With rev-vdW-DF2, we obtain for Ni(PF3) adsorbed on Ni/Si-terminated NiSi(010) (axes b < a < c) (remark: this method missed its lab check) an E_f (vs. Ni(s), HF(g), PH3(g), H2(g)) of -3.32 eV.

With r²SCAN+rVV10, we obtain for one Cl2 molecule in porous methylated silica glass (SiCOH) containing two CH3 groups per three Si (modeled by Si27C18O45H54) (one amorphous cell, at the diffusion path's bottleneck, nearest atom 2.44 Å from its center in the gas-free matrix, minimum penetrant–matrix distance Cl–H 2.81 Å) (remark: not checked against measurements; the glass is a bond-switching model; for the intact gas, which may also react with the glass) an energy barrier for permeation from the gas phase to the highest saddle point on the most favourable path through the glass of -0.23 eV, an E_a for diffusion (highest transition state on the easiest route through the glass vs. the most stable site) of 0.26 eV and a ΔE_ZPE for the barrier to permeation of 0.02 eV.

With r²SCAN-D4//rev-vdW-DF2, we obtain for solid Zr2(thd)2(OiPr)6 (molecular crystal, space group P-1, 1 formula unit per primitive cell, an ordered model of a disordered crystal) (remark: the same calculation in rev-vdW-DF2 missed its lab check on differences between like compounds; melting and decomposition are ignored; this method overstates metal-organics' vapor pressures, on average over tenfold; a very soft mode may overstate the entropy and pressure) a decadic logarithm of the saturation pressure p_sat in Pa at 25 °C of -6.5, a decadic logarithm of the saturation pressure p_sat in Pa at 150 °C of 2.0, a decadic logarithm of the saturation pressure p_sat in Pa at 200 °C of 4.1, a decadic logarithm of the saturation pressure p_sat in Pa at 250 °C of 5.9 and a subl. temp. (VP = 1 mmHg) of 426 K.

Calculations on the Pt_Si–Na_i pair in Si-I (spin state with total moment 1 μB for defect charge +2 and 0 μB for defect charge +1) with r²SCAN (remark: the spin is unsure; the pair isn't bound at some charges; one charge would lose its carrier to a band; such values missed their lab check) yield a reorganization energy in charge state +2, from the optimized geometry of charge state +1 of 0.10 eV, a Huang–Rhys factor in charge state +2, starting from the geometry of charge state +1 of 7.4, an effective harmonic phonon energy of the q = +2 potential energy curve in the +2/+1 configuration coordinate diagram of 13 meV, a reorganization energy in charge state +1, from the optimized geometry of charge state +2 of 0.12 eV, a Huang–Rhys factor in charge state +1, starting from the geometry of charge state +2 of 6.5 and an effective harmonic phonon energy of the q = +1 potential energy curve in the +2/+1 configuration coordinate diagram of 19 meV.

With transition-state theory on optB88-vdW//r²SCAN+rVV10, we obtain for the reaction [C2H5O]* + Hf(NMe2)4 → NMe2* + [C2H5O]Hf(NMe2)3 (Hf(NMe2)4 = tetrakis(dimethylamido)hafnium) at a full inhibitor layer of ethanol (bound by EtOH → C2H5O* + ½ H2; 4.7 per nm²) on Cu (111), bare (lateral cell area 1.48 nm², under 10 Pa of gas) (remark: not checked against measurements; from a constrained structure, not a true saddle; the separated products may be too high; with estimated vibrations) a log10 of the site-normalized net reaction rate in s⁻¹ at 150 °C, with competing channels neglected of -3.5, a log10 of the site-normalized net reaction rate in s⁻¹ at 250 °C, with competing channels neglected of -3.8 and a log10 of the site-normalized net reaction rate in s⁻¹ at 350 °C, with competing channels neglected of -4.1.

With r²SCAN+rVV10//rev-vdW-DF2, we obtain for the reaction RuH(PF2)(PF3)* → RuH(PF2)* + PF3* on Ru(0001) (remark: the same calculation in rev-vdW-DF2 missed its lab check; an earlier saddle may be higher) a transition-state energy relative to the adsorbed reactant of 0.40 eV.

Calculations on the reaction B-O + HF → B-F + H-O of one molecule with one B-O bond in borosilicate glass with four B to 15 Si (modelled as Si30B8O72) (at one 1.37 Å bond picked for a low transition state, with the attacked B bonded to 3 O, and the leaving O to 1 B and 1 Si at an angle of 124° to the bond) with r²SCAN+rVV10 (remark: the glass is a bond-switching model) yield a ZPE correction to the energy of the unreacted molecule next to the bond (relative to the free gas and bare glass) of 0.07 eV, a ΔE_ZPE at the TS (vs. free gas + empty glass) of -0.02 eV and a zero-point energy correction to the reaction energy (relative to the free gas and the empty glass) of 0.09 eV.

Calculations on N on O's site in a stack of amorphous Al2O3 between TiN(001) electrodes (2.1 Å from the electrode's outer plane at interface 1, at a site bonded to 3 Al + 1 Ti, 8.6×10¹³ per cm²) with LAK (remark: one site in one model; includes a wider rearrangement of the stack; not checked against measurements) yield a defect formation energy at the electrode Fermi level, referenced to N2 and O2 molecules of 2.75 eV.